DFT results

NiWO4 in P2/c, (110) surface, 10.6 Å film | r2SCAN (remark: not the ground state) | surface energy: 0.98 J/m2
TaMo2 in P4/mmm, (110) surface, 9.0 Å film | r2SCAN | surface energy: 2.97 J/m2
Hf<sub>2</sub>Se<sub>3</sub> in #11, (010)-oriented surface, 11.0 Å thin film | PBEsol | surface energy: 0.89 J/m2
Ba2PtPdGa6 in R-3m, (11-20) surface, 9.8 Å film | HSE06 (remark: doubtful: it includes the strain energy of another functional's geometry) | surface energy: 0.83 J/m2
Cd<sub>3</sub>MgS<sub>3</sub>Se in #156, (11-20)-oriented surface, 6.2 Å thin film | HSE06 | surface energy: 0.41 J/m2
Ir<sub>2</sub>CaB<sub>2</sub> in #70, (010)-oriented surface, 4.6 Å thin film | LDA (remark: doubtful: it includes the strain energy of another functional's geometry) | surface energy: 2.13 J/m2
ZrCaP<sub>2</sub> in #160, (11-20)-oriented surface, 5.7 Å thin film | LDA (remark: doubtful: it includes the strain energy of another functional's geometry) | surface energy: 1.47 J/m2
NiMgSi in #129, (100)-oriented surface, 3.8 Å thin film | LDA (remark: doubtful: it includes the strain energy of another functional's geometry) | surface energy: 1.45 J/m2
Cd<sub>4</sub>NaAs<sub>3</sub> in #166, (11-20)-oriented surface, 8.9 Å thin film | r2SCAN | surface energy: 0.52 J/m2
TiMn<sub>2</sub>S<sub>4</sub> in #12, (010)-oriented surface, 8.2 Å thin film | PBEsol | surface energy: 0.86 J/m2
Ti6TaCo5 in Immm, (001) surface, 6.3 Å film | PET-OMat-S (machine-learned potential) | surface energy: 1.84 J/m2
CuRh<sub>8</sub> in #139, (110)-oriented surface, 5.6 Å thin film | HSE06 (remark: doubtful: it includes the strain energy of another functional's geometry) | surface energy: 2.32 J/m2
Ti3Te in Pm-3m, (111) surface, 9.4 Å film | r²SCAN+SOC | surface energy: 1.30 J/m2
Al<sub>2</sub>In<sub>3</sub>As<sub>4</sub>Sb in #44, (010)-oriented surface, 8.5 Å thin film | HSEsol+SOC (remark: doubtful: it includes the strain energy of another functional's geometry) | surface energy: 0.65 J/m2
Ni<sub>4</sub>LaSi<sub>2</sub> in #140, (101)-oriented surface, 12.8 Å thin film | PBEsol | surface energy: 1.78 J/m2
D03 Fe<sub>3</sub>Ge, (110)-oriented surface, 6.0 Å thin film | PBEsol | surface energy: 2.21 J/m2
CaLa2Ir in R-3m, (11-20) surface, 8.3 Å film | HSE12+SOC (remark: doubtful: it includes the strain energy of another functional's geometry) | surface energy: 0.81 J/m2
orthorhombic antiperovskite Ba<sub>3</sub>GeO, (001)-oriented surface, 11.2 Å thin film | HISS (remark: doubtful: it includes the strain energy of another functional's geometry) | surface energy: 0.45 J/m2
Rh<sub>2</sub>V<sub>3</sub>Ta<sub>3</sub> in #155, (10-10)-oriented surface, 4.0 Å thin film | r2SCAN | surface energy: 2.93 J/m2
CoNb<sub>4</sub>As in #124, (101)-oriented surface, 5.9 Å thin film | PBEsol | surface energy: 2.34 J/m2
AuRh<sub>2</sub>Zr<sub>2</sub> in #127, (100)-oriented surface, 7.3 Å thin film | r²SCAN+SOC (remark: doubtful: the cells may differ in a second way, such as a distortion that only some of them made, so their differences needn't come from the stated change) | surface energy: 1.92 J/m2
Y2Pd6B in R-3m, (0001) surface, 13.9 Å film | PET-MAD-S 1.6 (machine-learned potential) (remark: doubtful) | surface energy: 1.34 J/m2
Ni<sub>2</sub>W in #71, (110)-oriented surface, 8.5 Å thin film | r2SCAN | surface energy: 2.61 J/m2
ZrScS in #129, (100)-oriented surface, 7.2 Å thin film | r²SCAN+SOC (remark: doubtful: it includes the strain energy of another functional's geometry) | surface energy: 1.47 J/m2